| crystal | case | method | remark | defect density required to reduce the lattice thermal conductivity by 10% at room temperature [cm⁻³] | defect density required to reduce the lattice thermal conductivity by 50% at room temperature [cm⁻³] |
|---|---|---|---|---|---|
| 4H-carborundum | point defect Pᵢ, 4H polytype, +1 charge state, free-carrier scattering neglected, directionally averaged | HSE06 (partly with r2SCAN force constants) + T-matrix and Boltzmann transport | the same calculation in r2SCAN missed its lab check on dopants that give free carriers; the defect's scattering is probably a little low; from a small supercell, whose images affect the defect strongly | 2e+18 | 3.5e+19 |